(110) surface of molybdenum with a 2×1 superstructure of oxygen in threefold hollows at half-monolayer coverage, surface O atom (bonded to 3 Mo; level with the surface's top heavy atom; one of 8 alike) by r²SCAN+rVV10 -> smallest bond length d(O–Mo) 2.02 Å, max. O-Mo bond distance 2.05 Å